DFT results

GAM run on Sc3Cu4 [I4/mmm], -0.8% biaxial strain in the (001) plane finished: calculated electronic band gap = 0.0 eV
AM05 run on Ta2Nb2MoP5 [P-6m2], P-6m2 order with 13% unlike pairs finished: calculated electronic band gap = 0.0 eV
r2SCAN+D3(BJ) run on orthorhombic C4H6N2S2Si [Pmmn] finished: calculated electronic band gap = 3.8 eV
MS2 run on tetragonal AuAlSnSe4 [I-4] finished: calculated electronic band gap = 0.9 eV
PBEsol run on tetragonal Fe6TlSn [P4/mmm], alternating spin-up and spin-down (100) planes finished: calculated electronic band gap = 0.0 eV
HSEsol run on Pd2Ni3In2 [C2/m] finished: calculated electronic band gap = 0.0 eV
r2SCAN run on monoclinic Fe3Sn4 [C2/m], at 3 gigapascals finished: calculated electronic band gap = 0.0 eV
r2SCAN run on tetragonal ordered MgS0.5Te0.5 [I-42d] finished: calculated electronic band gap = 3.1 eV
HSE06 run on In2GaS [Cmcm] finished: calculated electronic band gap = 0.0 eV
HSE06+D3(BJ) run on orthorhombic Si4H11NO2Te [Pmn21] finished: calculated electronic band gap = 4.1 eV
HSE06 run on hexagonal ordered Sn2CTe0.5Se0.5 [P-6m2] finished: calculated electronic band gap = 0.0 eV
HSE06 run on Ga2In2Te5Se [P1] finished: calculated electronic band gap = 1.4 eV